Simulation summary

When Sn4ZnTe5 (I4) is calculated with PET-OMAD-S (machine-learned potential) (remark: without LO-TO splitting), the highest phonon wavenumber at q = 0 (without LO–TO splitting) is 130 cm^-1.